DFT results

r2SCAN+rVV10 run on Na3BaSr2As2P (Amm2) finished: P 3p electron count per atom (filled states) = 4.8, mean energy of the filled phosphorus 3p states measured from the valence band edge = -1.20 eV
r2SCAN run on TiHfCaSrO6 (F-43m) finished: Hf 5d electron count per atom (filled states) = 1.8, mean energy of the filled hafnium 5d states measured from the valence band edge = -3.29 eV, Ti 3d electron count per atom (filled states) = 2.0, mean energy of the filled titanium 3d states measured from the valence band edge = -3.36 eV, O 2p electron count per atom (filled states) = 5.1, mean energy of the filled oxygen 2p states measured from the valence band edge = -2.18 eV